Computed values

optB86b-vdW predicts that antimony substituting for sulfur (SbS) (site 1 of 2) in rhombohedral ordered InSe0.5S0.5 (No. 160) (1 out of 8) (remark: doubtful: it includes the strain energy of another functional's geometry) has an energy of substitution of 2.15 eV.
r2SCAN+rVV10 gives rhombohedral BiFeLaO6Sc (No. 146) (remark: not the ground state) a largest atomic spin magnetic moment of 3.859 μB and a mixing energy relative to ScBi2FeO6 and ScLa2FeO6 in the R3 structure of 6.694 meV atom⁻¹.
optB86b-vdW gives a (001) slab of iridium (Ir) (11.5 Å thin film) (remark: doubtful: it includes the strain energy of another functional's geometry) a surface energy σ of 3.25 J m-2.
PET-OMat-S (machine-learned potential) predicts that a (010) slab of orthorhombic Ge2NbTi (No. 65) (7.0 Å thin film) has a surface energy σ of 0.91 J m-2.